DFT results

With HSE06 hybrid DFT, we obtain for a Se_Si center (site 2 of 2) in y-yttrium disilicate (1 in 8) a substitution energy of 7.00 eV.
Calculations on a Fe_Si center (site 1 of 2) in keatite (silica) [P4_32_12] (1 in 12) with HSE06 hybrid DFT (remark: doubtful: it includes the strain energy of another functional's geometry) yield a substitution energy of 6.65 eV.
With DFT-LDA, we obtain for Ge substituting for P (next to 4 Al) in GaAl5N4P2 [P3m1] (1 in 8) (remark: doubtful: it includes the strain energy of another functional's geometry) a substitution energy of 1.59 eV.
With SevenNet-l3i5 (machine-learned potential), we obtain for Zn substituting for Ga in SrGaSi [P-6m2] (1 in 8) a substitution energy of -0.06 eV.
With HSE06 hybrid DFT, we obtain for a Ga_Si center (next to 4 C) in ordered SnSi1.5Ge1.5C [I-4m2] (1 in 15) a substitution energy of -0.87 eV.
With r2SCAN meta-GGA, we obtain for a Nb_Si center in wurtzite-stannite copper zinc silicon selenide (1 in 4) a substitution energy of -0.10 eV.
Calculations on an Au_Pt center in PtMg2SrSi [I4mm] (1 in 5) with PET-OMat-S (machine-learned potential) yield a substitution energy of 0.50 eV.
With r2SCAN meta-GGA, we obtain for a Ge_C center in Sc4C3 [I-43d] (1 in 12) a substitution energy of 1.21 eV.
With PET-MAD-S 1.6 (machine-learned potential), we obtain for a Sc_La center in Bi5TiLa3 [P6_3/mcm] (1 in 12) a substitution energy of 1.36 eV.
With rev-vdW-DF2, we obtain for Sb substituting for Ir in NbIr3 [Pm-3m] (1 in 24) (remark: doubtful: it includes the strain energy of another functional's geometry) a substitution energy of 2.56 eV.
With r²SCAN+rVV10, we obtain for a Br_Se center (next to 6 Pb) in SnPbSe2 [R-3m] (1 in 16) a substitution energy of 0.04 eV.
With r²SCAN+SOC, we obtain for Te substituting for Sb in LaZnSbS [R-3m] (1 in 8) a substitution energy of -0.32 eV.